At the r²SCAN+rVV10+SOC level, the (010) surface of In2Ga3PAs4 (space group Imm2) (10.2 Å film) (remark: doubtful: it includes the strain energy of another functional's geometry) shows a surface energy γ of 0.81 J m⁻².

According to PBEsol, the (11-20) BrHSSr surface (space group P6<sub>3</sub>mc, hexagonal) (film 11.7 angstroms in thickness) has a surface energy γ of 0.31 J m⁻².

At the PBEsol level, the (100) surface of BaMnFeP2 (space group I-4m2) (5.7 Å film) shows a surface energy γ of 1.55 J m⁻².

At the r2SCAN level, the (11-20) LaMnO<sub>6</sub>Sb surface (space group P312, trigonal) (film 7.7 angstroms in thickness) shows a surface energy γ of 1.44 J m⁻².

According to rVV10+SOC, the (001) surface of NbAu2 (space group I4/mmm) (6.0 Å film) has a surface energy γ of 1.34 J m⁻².

According to r2SCAN, the (110) GaMn<sub>2</sub>Mo surface (space group Fm-3m, cubic) (film 6.2 angstroms in thickness) (remark: doubtful) has a surface energy γ of 1.72 J m⁻².

At the r²SCAN+rVV10 level, the (001) InNa<sub>5</sub>O<sub>4</sub> surface (space group Pmmn, orthorhombic) (film 10.9 angstroms in thickness) (remark: doubtful: it includes the strain energy of another functional's geometry) shows a surface energy γ of 0.89 J m⁻².

At the PBEsol level, the (110) Fe<sub>2</sub>GaTi<sub>3</sub> surface (space group P4/mmm, tetragonal) (film 8.2 angstroms in thickness) shows a surface energy γ of 2.15 J m⁻².